Simulation summary

Q: What does r2SCAN give for an In atom (neighbours O at 2.09, 2.13, 2.20 and 2.36 Å; H at 2.02 Å; nearest metal Ga at 3.01 Å; 1.76 Å from the defect) with the most spin in its sphere at an O vacancy holding one H (charge 0; as H on metal; the missing O was bonded to 3 In; nearest metals In at 1.8 Å, In at 2.0 Å, In at 2.2 Å, Zn at 3.1 Å and Zn at 3.3 Å) in a-InGaZnO₄ at a low density of 4.75 g/cm³ (remark: a learned potential made the glass; it may ionize in a larger cell; this form is never the stable one in HSE06)?
A: The local s spin magnetization inside the PAW sphere is 0.084 electrons, the p spin population ρp inside the atom's PAW sphere is 0.056 electrons and the d component of the site-projected spin magnetisation (PAW sphere) is 0.007 electrons.